Computed values

- (102)-oriented chalcopyrite LiGaTe2 surface: r2SCAN+rVV10 surface energy σ 0.46 J/m²
- (10-11)-oriented Ti2B2C surface (P63/mmc): PBEsol surface energy σ 3.59 J/m²